Calculated properties

compound	space group	system	method	result
rock-salt yttrium monosulfide	-	-	r²SCAN	ρ$_{ph}$(300 K) along the best-conducting direction (r2SCAN, SOC-corrected where applicable) 23.49 μΩ cm; phonon-limited resistivity–density product at 300 K 111.9 μΩ cm g/cm³
SrNi$_{3}$Ga$_{2}$	P6/mmm	-	r²SCAN	ρ$_{ph}$(300 K) along the best-conducting direction (r2SCAN, SOC-corrected where applicable) 5.42 μΩ cm
Li$_{3}$Cu$_{2}$Zn$_{4}$	P$\bar{3}$m1	-	r²SCAN	ρ$_{ph}$(300 K) along the best-conducting direction (r2SCAN, SOC-corrected where applicable) 6.27 μΩ cm
TiNbTc$_{2}$	Fm$\bar{3}$m	-	r²SCAN	ρ$_{ph}$(300 K) along the best-conducting direction (r2SCAN, SOC-corrected where applicable) 10.10 μΩ cm
Ru7B3	P63mc	-	r²SCAN	ρ$_{ph}$(300 K) along the best-conducting direction (r2SCAN, SOC-corrected where applicable) 107.11 μΩ cm
TiMoTc$_{2}$	Fm$\bar{3}$m	-	r²SCAN	ρ$_{ph}$(300 K) along the best-conducting direction (r2SCAN, SOC-corrected where applicable) 10.80 μΩ cm
PdGe$_{2}$	Pnnm	-	r²SCAN	ρ$_{ph}$(300 K) along the best-conducting direction (r2SCAN, SOC-corrected where applicable) 13.32 μΩ cm
Zr$_{4}$GaC$_{2}$	P6$_{3}$/mmc	spin-orbit: if heavy	r²SCAN	ρ$_{ph}$(300 K) along the best-conducting direction (r2SCAN, SOC-corrected where applicable) 29.94 μΩ cm; resistivity along the most resistive direction divided by that along the least resistive (r²SCAN, any spin-orbit correction included) 6.76; phonon-limited resistivity at 77 K from the Ziman formula (r2SCAN, including any spin-orbit correction) 6.40 μΩ cm; r2SCAN phonon-limited temperature coefficient of resistivity α at 300 K with any correction for spin-orbit coupling 0.384 % per K; Drude momentum relaxation time of electrons at 300 K in r2SCAN, with any spin-orbit coupling correction included 13.4 fs; ħω_p (r2SCAN, incl. any SOC correction) 2.96 eV
Ti4CN3	R-3m	-	r²SCAN	ρ$_{ph}$(300 K) along the best-conducting direction (r2SCAN, SOC-corrected where applicable) 17.25 μΩ cm
L12 Ni3Ge	Pm-3m	-	r²SCAN	ρ$_{ph}$(300 K) along the best-conducting direction (r2SCAN, SOC-corrected where applicable) 37.79 μΩ cm
Zr$_{8}$C$_{3}$O$_{2}$	R$\bar{3}$m	spin-orbit: if heavy	r²SCAN	ρ$_{ph}$(300 K) along the best-conducting direction (r2SCAN, SOC-corrected where applicable) 25.68 μΩ cm; resistivity along the most resistive direction divided by that along the least resistive (r²SCAN, any spin-orbit correction included) 1.43; phonon-limited resistivity at 77 K from the Ziman formula (r2SCAN, including any spin-orbit correction) 3.08 μΩ cm; phonon-limited TCR at 300 K 0.411 % per K; Drude momentum relaxation time of electrons at 300 K in r2SCAN, with any spin-orbit coupling correction included 12.8 fs; ħω_p (r2SCAN, incl. any SOC correction) 3.65 eV
Sc$_{6}$AsS$_{5}$	C2/m	-	r²SCAN	ρ$_{ph}$(300 K) along the best-conducting direction (r2SCAN, SOC-corrected where applicable) 29.75 μΩ cm